Simulation summary

r2SCAN+rVV10 predicts that a freestanding HfO2 membrane with (010) faces and 6 cation layers, derived from the monoclinic P21/c polymorph (26 Å² surface cell, 1 × (one O swapped for 2 F) on each of the top and bottom faces) (remark: not checked against measurements) has a surface energy (mean of both faces, relative to the crystal and free HF and H2O at 0 K) of 0.45 J m⁻², an energy with respect to the bulk monoclinic (P21/c) phase and isolated HF and H2O molecules at 0 K of 123.5 meV per cation, a ΔE_rxn per O exchanged for 2 F (clean-slab reference, HF consumed, H2O formed, negative if favored) of -2.212 eV, an absolute value of the vacuum-level discontinuity across the film of 0.00 eV and an ionisation potential shift relative to the clean slab (measured from the bulk valence band maximum, averaged over the two faces) of 0.05 eV.
RPBE//rev-vdW-DF2 predicts that the (010) face of scandium monosilicide (ScSi) (Cmcm) (outer planes as cut: Sc/Si/Si/Sc at depths of 0.0/0.6/2.2/2.7 Å, axes: 4.0 × 9.9 × 3.7 Å) (remark: not checked against measurements) has a surface energy of 1.03 J m⁻².